- tetragonal Cu2Fe3O8Se2Sr4 in I4/mmm: r2SCAN mean Bader basin volume (Sr) 16.5 Å³, mean Bader basin volume (Cu) 13.1 Å³, mean Bader basin volume (Fe) 8.0 Å³, mean Bader basin volume (O) 13.0 Å³, mean Bader basin volume (Se) 27.3 Å³
- Rb4SnO4 in P-1: r2SCAN mean Bader basin volume (Rb) 26.8 Å³, mean Bader basin volume (Sn) 14.9 Å³, mean Bader basin volume (O) 19.8 Å³
- Sc6CN2S3 in C2/m: r2SCAN mean Bader basin volume (Sc) 9.7 Å³, mean Bader basin volume (C) 17.6 Å³, mean Bader basin volume (N) 15.7 Å³, mean Bader basin volume (S) 22.6 Å³
- Zn4(C2O4)(PO4)2·2H2O in P21/c: r2SCAN+rVV10 mean Bader basin volume (Zn) 9.3 Å³, mean Bader basin volume (H) 1.6 Å³, mean Bader basin volume (C) 4.2 Å³, mean Bader basin volume (P) 2.8 Å³, mean Bader basin volume (O) 14.3 Å³
- TiCrSb in Pnma: r2SCAN mean Bader basin volume (Ti) 12.7 Å³, mean Bader basin volume (Cr) 14.2 Å³, mean Bader basin volume (Sb) 28.0 Å³
- Cm2GeMoO8 in I-4: r2SCAN mean Bader basin volume (Cm) 16.2 Å³, mean Bader basin volume (Ge) 7.4 Å³, mean Bader basin volume (Mo) 9.5 Å³, mean Bader basin volume (O) 13.1 Å³
- hexagonal CuLaZn4 in P-6m2: r2SCAN mean Bader basin volume (La) 22.4 Å³, mean Bader basin volume (Cu) 15.4 Å³, mean Bader basin volume (Zn) 16.5 Å³
- Zr2Nb3Si4 in P21/c: r2SCAN mean Bader basin volume (Zr) 14.6 Å³, mean Bader basin volume (Nb) 15.1 Å³, mean Bader basin volume (Si) 18.9 Å³
- monoclinic Ag3Br6Cl2Os in C2/m: r2SCAN+rVV10 mean Bader basin volume (Ag) 19.8 Å³, mean Bader basin volume (Os) 15.1 Å³, mean Bader basin volume (Br) 30.8 Å³, mean Bader basin volume (Cl) 27.2 Å³
- monoclinic AlSe3Y in Pm: r2SCAN+rVV10 mean Bader basin volume (Y) 15.2 Å³, mean Bader basin volume (Al) 6.2 Å³, mean Bader basin volume (Se) 38.2 Å³
- Pu3GeC in P63/mmc: r2SCAN mean Bader basin volume (Pu) 21.5 Å³, mean Bader basin volume (Ge) 29.6 Å³, mean Bader basin volume (C) 12.2 Å³
- monoclinic Ba2O3Zn in C2/c: r2SCAN mean Bader basin volume (Ba) 24.4 Å³, mean Bader basin volume (Zn) 12.3 Å³, mean Bader basin volume (O) 16.4 Å³
- rhombohedral Au4Ir3La8Pd in R-3m: r2SCAN mean Bader basin volume (La) 22.8 Å³, mean Bader basin volume (Ir) 32.4 Å³, mean Bader basin volume (Pd) 30.9 Å³, mean Bader basin volume (Au) 34.9 Å³
- monoclinic PRbS4Sr in P2_1/m: r2SCAN+rVV10 mean Bader basin volume (Rb) 28.2 Å³, mean Bader basin volume (Sr) 18.7 Å³, mean Bader basin volume (P) 9.9 Å³, mean Bader basin volume (S) 32.2 Å³
- triclinic BaLaO6RuZn in P1: r2SCAN mean Bader basin volume (Ba) 20.2 Å³, mean Bader basin volume (La) 18.3 Å³, mean Bader basin volume (Zn) 8.4 Å³, mean Bader basin volume (Ru) 9.7 Å³, mean Bader basin volume (O) 11.9 Å³
- L12 Pt3Zn in Pm-3m: r2SCAN mean Bader basin volume (Pt) 16.5 Å³, mean Bader basin volume (Zn) 9.7 Å³
- tetragonal Cu3Ni4Si in I4/mmm: r2SCAN mean Bader basin volume (Ni) 10.9 Å³, mean Bader basin volume (Cu) 10.6 Å³, mean Bader basin volume (Si) 10.8 Å³
- rhombohedral CoH6U in R-3m: r2SCAN mean Bader basin volume (U) 19.2 Å³, mean Bader basin volume (Co) 10.3 Å³, mean Bader basin volume (H) 5.4 Å³
- NaBiSi2O6 in C2/c: r2SCAN mean Bader basin volume (Na) 7.5 Å³, mean Bader basin volume (Bi) 18.9 Å³, mean Bader basin volume (Si) 2.8 Å³, mean Bader basin volume (O) 15.7 Å³
- rhombohedral Au3Pt in R-3m: r2SCAN mean Bader basin volume (Pt) 16.8 Å³, mean Bader basin volume (Au) 16.9 Å³
- orthorhombic Cu4Gd3Sn4 in Immm: r2SCAN mean Bader basin volume (Gd) 18.7 Å³, mean Bader basin volume (Cu) 16.4 Å³, mean Bader basin volume (Sn) 27.0 Å³
- monoclinic O8SrTe3 in C2/c: r2SCAN mean Bader basin volume (Sr) 16.5 Å³, mean Bader basin volume (Te) 14.4 Å³, mean Bader basin volume (O) 14.3 Å³
- orthorhombic AgCuZn6 in Pmm2: r2SCAN mean Bader basin volume (Cu) 13.6 Å³, mean Bader basin volume (Ag) 17.5 Å³, mean Bader basin volume (Zn) 13.5 Å³
- trigonal Br6GeRbSb in P312: r2SCAN+rVV10 mean Bader basin volume (Rb) 29.6 Å³, mean Bader basin volume (Ge) 17.7 Å³, mean Bader basin volume (Sb) 20.6 Å³, mean Bader basin volume (Br) 41.6 Å³